Task: estimate the PET-OMAD-S (machine-learned potential) result for hexagonal niobium diboride (remark: without LO-TO splitting).
Answer: highest zone-center phonon 764 cm-1

Q: What does SevenNet-l3i5 (machine-learned potential) give for InAgO (Cmme, orthorhombic) (remark: doubtful: it relaxed to a cell whose proportions differ from the given one's by over 8%; without LO-TO splitting)?
A: The highest zone-center phonon is 431 cm-1.